Computed values

| Crystal | Case | Functional | Remark | Classical electron-capture energy barrier from the crossing of the configuration-coordinate curves, initial charge 0 [eV] | Marcus electron-capture barrier, q = 0 [eV] |
|---|---|---|---|---|---|
| monoclinic hafnium dioxide | Hf-site Be, spin magnetic moments of 0 and 1 μB in charge states 0 and -1, respectively, metastable in charge state 0 | HISS | it has rearranged away from the named sites; the same atoms are lower as another defect; a lower electronic state was found; one charge is never the lowest (negative U); from an extrapolated curve; such barriers missed their lab check, and real ones can be far lower | 0.00 | 0.07 |